DFT results

| crystal | symmetry | system | functional | remark | result | experimental value |
|---|---|---|---|---|---|---|
| LaInS₃ | Pnma | - | r²SCAN | - | ion-clamped dielectric constant (r²SCAN) 8.08 | - |
| Mg₂VO₃ | P-3m1 | - | r²SCAN | without scattering by spins | lattice contribution to the thermal conductivity along a at 300 K (Boltzmann transport, r2SCAN functional) 32.24 W/(m·K); lattice thermal conductivity along the b axis at 300 K (BTE, r2SCAN) 32.24 W/(m·K); lattice thermal conductivity κ_L in the c direction at 300 K from the phonon BTE with the r2SCAN functional 22.33 W/(m·K); lattice contribution to the thermal conductivity at 300 K (directional average, single isotope per element, r2SCAN + BTE) 31.12 W/(m·K); max. principal κ_L (300 K, BTE, r2SCAN) 32.24 W/(m·K) | - |
| (001)-oriented K₂AgAu surface | Cmcm | - | r²SCAN | - | workfunction 2.44 eV | - |
| AgAlTe2 | I-42d | - | Boltzmann equation in r²SCAN+rVV10 | - | Wigner coherence term as a fraction of the total lattice thermal conductivity at 300 K (r2SCAN, Boltzmann transport) 5.74 %; r2SCAN Boltzmann-transport lattice thermal conductivity anisotropy (highest/lowest direction) at 300 K 1.08; minimum over directions of the lattice thermal conductivity κ_l at 300 K from r2SCAN Boltzmann transport 1.42 W/(m·K); mean phonon Γ/ω at 300 K (r2SCAN BTE) 2.73 %; average κ_L at 300 K (BTE, r2SCAN) 1.49 W/(m·K); direction-averaged lattice thermal conductivity κ_L for 20 nm grains at 300 K from dispersion-corrected r2SCAN 0.644 W/(m·K) | - |
| CaYCuAs2 | P63mc | (10-12) surface | r²SCAN | - | surface energy γ 1.13 J/m^2 | - |
| SrSb₂O(BO₃)₂ | P6₃/m | - | r²SCAN+rVV10 | - | compression modulus 55 GPa | - |
| CaRh₃Ge₇ | R-3c | - | r²SCAN+rVV10 | - | formation energy per atom -0.49 eV atom⁻¹ | - |
| AgAlSeS | Cc | - | r²SCAN | - | density 4.47 g/cm3; E_compound − E_competing phases 4 meV per atom; E_coh per atom 3.81 eV atom⁻¹ | - |
| Cu₂HgGeSeS₃ | Cm | temperature: 300, mass of: Hg, mass: 112.4 | Boltzmann equation in r²SCAN, with Hg's mass set to 112.4 | - | off-diagonal share of the phonon thermal conductivity at 300 K from r2SCAN Boltzmann transport with one atomic species assigned a different mass 5.53 %; Γ_4ph/Γ_total of heat-carrying phonons at 300 K (r2SCAN, BTE, mass of one element changed) 24.1 %; mean free path Λ_50 at which the normalized cumulative κ_lat reaches 0.5 (r²SCAN BTE, one element's mass modified, T = 300 K) 71.5 nm; r2SCAN phonon thermal conductivity in the a direction at 300 K from Boltzmann transport theory with one element's mass artificially altered 2.46 W/(m·K); κ_l,b (300 K, BTE, r2SCAN, mass substitution on one element) 2.28 W/(m·K); c-axis lattice thermal conductivity at 300 K from the Boltzmann transport equation in r2SCAN with the atomic mass of one element altered 1.76 W/(m·K) | - |
| ZrTiCo | Pnma | - | r²SCAN | - | formation energy per atom -0.23 eV atom⁻¹ | - |
| ScHfRu2 | Fm-3m | - | r²SCAN | - | average volume per atom 16.5 Å3/atom | - |
| MgZn₄Te₅ | I-4 | temperature: 300 | Boltzmann equation in r²SCAN+rVV10 | - | average κ_L at 300 K (BTE, r2SCAN) 14.55 W/(m·K); minimum over directions of the lattice thermal conductivity κ_l at 300 K from r2SCAN Boltzmann transport 14.03 W/(m·K); r2SCAN Boltzmann-transport lattice thermal conductivity anisotropy (highest/lowest direction) at 300 K 1.06; r2SCAN+vdW average phonon linewidth-to-frequency ratio at 300 K 1.1 % | - |
| (101)-oriented Y₃Pd₂Zn₉ surface | Immm | - | r²SCAN | - | surface energy γ 1.37 J/m^2 | - |
| Mg₂SiSe₄ | Pnma | - | HSE06 | without LO-TO splitting | highest-frequency Γ mode without LO–TO splitting 472 1/cm | - |
| Nb9O21(AsO4) | C2 | - | r²SCAN | - | average volume per atom 13.6 Å3/atom | - |
| CaPd₂Au₃ | P6/mmm | - | r²SCAN, with independent particles | - | thin-film extinction coefficient (k) at λ = 193 nm 1.08; film n at 193 nm 1.19 | - |
| GaAl₃As₄ | P-43m | - | HSE06 | - | computed energy gap 1.89 eV | Ga0.25Al0.75As (alloy, F-43m): band gap = 2.0 eV (300 K, indirect, Schottky barrier photoresponse) |
| Mg₂ZnS₃ | Cc | - | Kwant, on bands from HSE06 with spin-orbit coupling | or less | forward-bias peak tunneling current -6 log₁₀ of A/cm² | - |
| NaInNb(PO4)3 | R3c | - | r²SCAN | - | formation energy per atom -2.47 eV atom⁻¹ | - |
| SrAl₂SiO₃N₂ | P2₁2₁2₁ | - | phonons at Γ and the response to a field (r²SCAN) | - | DC dielectric constant specified in the AMSET settings 10.6; effective energy of the polar optical phonons 46 meV | - |
| double perovskite Ba₂InTaO₆ | - | - | r²SCAN | - | lattice contribution to the thermal conductivity along a at 300 K (Boltzmann transport, r2SCAN functional) 6.65 W/(m·K); lattice thermal conductivity along the b axis at 300 K (BTE, r2SCAN) 6.65 W/(m·K); lattice thermal conductivity κ_L in the c direction at 300 K from the phonon BTE with the r2SCAN functional 6.65 W/(m·K); MFP below which phonons contribute 50% of κ_lat at 300 K (r²SCAN, BTE) 13.9 nm; lattice contribution to the thermal conductivity at 300 K (directional average, single isotope per element, r2SCAN + BTE) 6.69 W/(m·K); four-phonon (4ph) share of scattering among the phonons responsible for heat transport at 300 K from the Peierls–Boltzmann equation in r2SCAN 14.0 % | - |
| BiGaO₃ | Pcca | - | AMSET without the carriers' screening of phonons (r²SCAN's bands fitted to HSE06's, with spin-orbit coupling) | - | relative contribution of polar optical phonons to hole scattering in the pure crystal at 600 K 99 %; AMSET p-type PF_best/PF_worst at 600 K and the optimal doping for the best axis 3.5; p-type PF_max (AMSET, best axis, 600 K) 5.3 μW/(cm K²); p-type conductivity at p = 10¹⁹ cm⁻³ and 600 K (AMSET) 2 S/cm; μ_h (p = 10¹⁹ cm⁻³, 600 K, AMSET) 1 cm² V⁻¹ s⁻¹ | - |
| PtSnO₄ | P2/m | temperature: 300 | r²SCAN | - | lattice thermal conductivity κ_L in the c direction at 300 K from the phonon BTE with the r2SCAN functional 22.28 W/(m·K) | - |
| Ba₂Zn₅Ge₃ | Ibam | - | Meep, on r²SCAN | - | wire grid polarizer contrast ratio at 193 nm 9.6 dB; pass-axis transmittance of the wire grid at 193 nm 26 % | - |
| MgGa2SiN4 | I-42m | - | Meep, on r²SCAN+rVV10 with the gap of HSE06 | - | wire grid polarizer contrast ratio at 193 nm 14.1 dB; pass-axis transmittance of the wire grid at 193 nm 32 % | - |
| KNbSe2 | P63/mmc | temperature: 300 | HSE06 | - | maximum directional lattice thermal conductivity κ_lat at T = 300 K (BTE with HSE06 force constants) 10.39 W/(m·K); average lattice thermal conductivity without isotope scattering at 300 K from the Boltzmann transport equation using HSE06 8.44 W/(m·K); four-phonon scattering fraction for heat-carrying phonons at 300 K (BTE, HSE06) 7.7 %; κ-weighted median phonon MFP (HSE06, BTE, 300 K) 23.6 nm; κ_lat (a axis, 300 K, HSE06 BTE) 10.39 W/(m·K); lattice thermal conductivity κ_b at 300 K from HSE06 BTE calculations 10.39 W/(m·K) | - |
| Mg₂SeS | P-4m2 | - | HSE06 | - | electronic part of the relative permittivity (ε_el) 4.01; frequency of the softest optical mode at the Brillouin-zone center 108 1/cm; maximum zone-center phonon frequency with LO-TO splitting 394 1/cm | - |
| Zn4TeSe3 | I-42m | - | HSE06 | - | formation energy per atom -0.80 eV atom⁻¹ | - |
| Ta₂Cr₃Al | R-3m | - | r²SCAN | - | density 10.78 g/cm3; E_compound − E_competing phases 75 meV per atom; E_coh per atom 5.07 eV atom⁻¹; DOS at the Fermi level 0.56 per eV per atom | - |
| Bi6NbO12 | R-3 | - | r²SCAN | - | average volume per atom 15.3 Å3/atom | - |
| MgMo₃S₄ | P-1 | - | HSE06 with independent particles | - | ε_∞ (HSE06-IPA) 11.60; optical absorption coefficient at 248 nm (HSE06 bands) 105.79 per μm | - |
| NaCl-type SnSb | - | - | r²SCAN, intrinsic part, bands filled at 300 K | - | σ_SH (r2SCAN, spin ∥ spin current) 0 ħ/e S/cm; σ_SH (r2SCAN) 114 ħ/e S/cm | - |